Computed values

Calculations on Mn40Fe15B [P1] with r²SCAN yield a net magnetic moment of 0.05 μB/atom.
When SnSe (Pnma) is measured, the formation enthalpy is -88.7 kJ/mol, or -0.46 eV/atom (298.15 K). Calculations on NaCl-type tin selenide with r²SCAN+rVV10 yield a formation energy of -0.44 eV/atom.
Calculations on MgWOsZn [F-43m] with r²SCAN yield a bulk modulus of 205 GPa.
Calculations on (NO2)PF6 [Cmmm] with HSE06+D3 yield a volume of 12.4 Å³/atom.